Calculated properties

With vdW-DF3-opt1, we obtain for epsilon1-Cu3Ge (-0.5% strain applied along the [001] axis) a density of electronic states g(E) within roughly 0.2 eV on either side of the Fermi level of 0.275 states/eV per atom, an elastic strain energy of 0.138 meV/atom and a uniaxial stress (tension positive) of -0.480 GPa.